| Crystal | Symmetry | System | Functional | Isotropic ¹³C hyperfine coupling a [MHz] | Axial ¹³C hyperfine coupling b (A∥ = a + 2b) [MHz] | Net spin on the atom (in its Voronoi cell) [electrons] |
|---|---|---|---|---|---|---|
| 3C-SiC | F-43m | Cu on Si's site, 3C polytype, charge -1, spin 1, about C3v symmetry, nucleus: C with 3 Si at 1.84 to 1.86 Å and 1 Cu at 2.02 Å, 2.02 Å from the atom with the most spin, mean of 3 alike | PBEsol on HSE06 geometries | 20.1 | 12.4 | 0.285 |